Q: What does PET-OMat-S (machine-learned potential) give for La₃AuGa₅ (P-62m)?
A: The bulk modulus is 60 GPa.

Q: What does DFT (PBEsol) give for HgMoIr₂ (P4/mmm)?
A: The bulk modulus is 242 GPa.

Q: What does DFT (PBEsol) give for Li₂NbVS₄ (P-6m2)?
A: The bulk modulus is 88 GPa.

Q: What does DFT (r2SCAN) give for ZrB₂C (R-3m)?
A: The bulk modulus is 210 GPa.

Q: What does PET-OMat-S (machine-learned potential) give for Ti₂Mn₂Pd₂AlGe (P-4m2)?
A: The bulk modulus is 157 GPa.

Q: What does DFT (PBEsol) give for Na₂CdPbO₄ (P2/m)?
A: The bulk modulus is 85 GPa.

As measured, BaBiO3 (C2/m) has a bulk modulus of 157 GPa (high-pressure X-ray diffraction).
Q: What does DFT (PBEsol) give for BaBiO3 (Pm-3m)?
A: The bulk modulus is 120 GPa.

Q: What does MACE-MPA-0 (machine-learned potential) give for MoPO₄ (Cmcm) (pressure: 15 GPa) (remark: not the ground state)?
A: The bulk modulus is 173 GPa.

Q: What does MACE-MPA-0 (machine-learned potential) give for V3Mn4Ga (R-3m)?
A: The bulk modulus is 223 GPa.

Q: What does PET-MAD-S 1.6 (machine-learned potential) give for GaSc3N3As (P3m1)?
A: The bulk modulus is 109 GPa.

Q: What does PET-OMat-S (machine-learned potential) give for HfTiIr4Zn2 (I-4m2)?
A: The bulk modulus is 209 GPa.

Q: What does MACE-MPA-0 (machine-learned potential) give for Ag5Pt2 (I4/mmm) (on the lattice of Ag5Cu2)?
A: The bulk modulus is 153 GPa.

Task: estimate the DFT (PBEsol) result for CaLuSi2 (Amm2).
Answer: bulk modulus 78 GPa

Q: What does SevenNet-0 (machine-learned potential) give for ScAg₄Sn (F-43m)?
A: The bulk modulus is 83 GPa.

Q: What does DFT (PBEsol) give for MgZnLa2In2 (Cmme) (remark: doubtful: it relaxed to a cell whose proportions differ from the given one's by over 8%)?
A: The bulk modulus is 49 GPa.

Q: What does DFT (r2SCAN) give for Nb₄Ru₅Cu (C2/m)?
A: The bulk modulus is 241 GPa.